With r2SCAN meta-GGA, we obtain for CuNiMg2Ge2 (space group Ibam) a stiffness coefficient c11 of 130 GPa, a stiffness coefficient c12 of 65.2 GPa, a stiffness coefficient c13 of 54.8 GPa, a stiffness coefficient c22 of 157 GPa, a stiffness coefficient c23 of 65.2 GPa and a stiffness coefficient c33 of 131 GPa.
Calculations on SrHfB2O6 (space group R-3) with r2SCAN meta-GGA yield a stiffness coefficient c15 of -14.5 GPa.
With r2SCAN meta-GGA, we obtain for Al2Pd7Sr3 (space group R-3m) a stiffness coefficient c11 of 143 GPa, a stiffness coefficient c12 of 63.0 GPa, a stiffness coefficient c13 of 61.6 GPa, a stiffness coefficient c33 of 157 GPa, a stiffness coefficient c44 of 31.6 GPa and a stiffness coefficient c14 of 8.5 GPa.
Calculations on ZnTaO3 (space group P-1) with r2SCAN meta-GGA yield a stiffness coefficient c44 of 30.7 GPa, a stiffness coefficient c55 of 24.1 GPa, a stiffness coefficient c66 of 75.7 GPa, a stiffness coefficient c14 of -1.4 GPa, a stiffness coefficient c15 of -0.5 GPa and a stiffness coefficient c16 of -21.9 GPa.
Calculations on Pt2Ni3Ti3 (space group Pmmm) with r2SCAN meta-GGA yield a stiffness coefficient c44 of 91.7 GPa, a stiffness coefficient c55 of 111 GPa and a stiffness coefficient c66 of 108 GPa.
With r2SCAN meta-GGA, we obtain for AlP3O9 (space group Cc) a stiffness coefficient c46 of -0.3 GPa.
Calculations on AgInB2F8 (space group P-3) with r2SCAN meta-GGA yield a stiffness coefficient c15 of 2.4 GPa.
Calculations on RuCr4V5 (space group P4/mmm) with r2SCAN meta-GGA yield a stiffness coefficient c11 of 314 GPa, a stiffness coefficient c12 of 67.4 GPa, a stiffness coefficient c13 of 73.0 GPa, a stiffness coefficient c33 of 322 GPa, a stiffness coefficient c44 of 52.9 GPa and a stiffness coefficient c66 of 66.1 GPa.
Calculations on La4Ir2Zn (space group Cm) with r2SCAN meta-GGA yield a stiffness coefficient c46 of 3.2 GPa.
Calculations on GaNi4Ca4 (space group C2/m) with r2SCAN meta-GGA yield a stiffness coefficient c46 of -2.9 GPa.
With r2SCAN meta-GGA, we obtain for Sr3Ru4O12 (space group I4/mmm) a stiffness coefficient c11 of 309 GPa, a stiffness coefficient c12 of 144 GPa, a stiffness coefficient c13 of 76.9 GPa, a stiffness coefficient c33 of 352 GPa, a stiffness coefficient c44 of 91.0 GPa and a stiffness coefficient c66 of 77.0 GPa.
With r2SCAN meta-GGA, we obtain for WDyO4Br (space group P-1) a stiffness coefficient c45 of 1.9 GPa, a stiffness coefficient c46 of 2.7 GPa and a stiffness coefficient c56 of 3.3 GPa.
With r2SCAN meta-GGA, we obtain for Mg6SnO8 (space group Fm-3m) a stiffness coefficient c11 of 239 GPa, a stiffness coefficient c12 of 89.1 GPa and a stiffness coefficient c44 of 123 GPa.
With r2SCAN meta-GGA, we obtain for Ti5Si3O (space group P6_3/mcm) a stiffness coefficient c11 of 355 GPa, a stiffness coefficient c12 of 107 GPa, a stiffness coefficient c13 of 81.0 GPa, a stiffness coefficient c33 of 317 GPa and a stiffness coefficient c44 of 126 GPa.
Calculations on Ta2Se (space group C2/m) with r2SCAN meta-GGA yield a stiffness coefficient c44 of 83.1 GPa, a stiffness coefficient c55 of 53.4 GPa, a stiffness coefficient c66 of 75.5 GPa, a stiffness coefficient c15 of -3.6 GPa, a stiffness coefficient c25 of -3.3 GPa and a stiffness coefficient c35 of -6.1 GPa.
With r2SCAN meta-GGA, we obtain for GaSbO3 (space group Cc) a stiffness coefficient c44 of 32.4 GPa, a stiffness coefficient c55 of 37.4 GPa, a stiffness coefficient c66 of 47.5 GPa, a stiffness coefficient c15 of -18.3 GPa, a stiffness coefficient c25 of -3.7 GPa and a stiffness coefficient c35 of -3.5 GPa.